When gaseous Rh(PF3)⁺ (cation of: (trifluorophosphine)rhodium) is calculated with ωB97M-V//ωB97X-D3(BJ), the spin multiplicity of the lowest electronic state is 3.
When the vacancy-mediated Si self-diffusion jump in Mo5Si3 in I4/mcm (3.33 Å jump with fractional vector 0.17, -0.17, -0.5, from the 8h Si site to an equivalent one) is calculated with r2SCAN (remark: not checked against measurements), the energy barrier Eb is 3.00 eV.